First-principles data

rev-vdW-DF2 predicts that SiH4(ads) on Ru(10-11) (remark: this method missed its lab check on binding energies; some starts fell apart, so it may be short-lived) has a harmonic ΔG_ads at 200 °C, 10 Pa of -1.25 eV, a harmonic ΔG_ads at 300 °C, 10 Pa of -1.04 eV and a harmonic ΔG_ads at 400 °C, 10 Pa of -0.83 eV. ωB97M-V/C-PCM//B3LYP-D4 predicts that Si-N bond breaking by H2O, with assistance from H3PO4, in the water-solvated Si(NH2)3-N(CH3)2 cluster model of SiCN (3 further explicit waters, etchant at 1 mol/L, associative path) (remark: this method missed its lab check; the change with temperature is unreliable; probably overstates the barrier, as another protonated group would leave first; ωB97M-V's Si-N barriers are far below those from measured etch rates) has a per-bond log10 TST rate (rate in s⁻¹) for 1 M etchant at T = 80 °C of 2.2 and a per-bond log10 TST rate (rate in s⁻¹) for 1 M etchant at T = 160 °C of 4.4. one-shot HSE06 on r2SCAN+rVV10 orbitals and geometries predicts that a freestanding (101)-oriented tetragonal Hf0.5Zr0.5O2 (P42/nmc) thin film with a thickness of 5 cation layers (indexed on a 3.6 × 3.6 × 5.2 Å cell, Hf and Zr in alternate planes, with 2 × (O replaced by 2 F) on each face per 45 Å² cell) (remark: not checked against measurements) has a surface energy (mean of both faces, relative to the crystal and free HF and H2O at 0 K) of -0.31 J/m^2, an energy measured from bulk monoclinic (P21/c) and reservoirs of free HF and H2O at 0 K of 39.2 meV per cation, an E_rel of the parent crystal (reference: bulk monoclinic P21/c) of 125.9 meV per cation, a substitution energy per O replaced with 2 F, relative to the clean slab, with HF as reactant and H2O as by-product (negative if exothermic) of -2.094 eV and a Δ(E_vac − E_VBM) relative to the bare film (bulk VBM, mean of the two faces) of 1.53 eV. detailed balance with unit sticking on optB88-vdW//rev-vdW-DF2 gives CHCCHCO(ads) on CoSi2(111) with Si termination (remark: the same calculation in rev-vdW-DF2 missed its lab check on binding energies) a log10 of the desorption rate constant in s⁻¹ at 200 °C of -11.1, a log10 of the desorption rate constant in s⁻¹ at 300 °C of -5.6 and a log10 of the desorption rate constant in s⁻¹ at 400 °C of -1.8.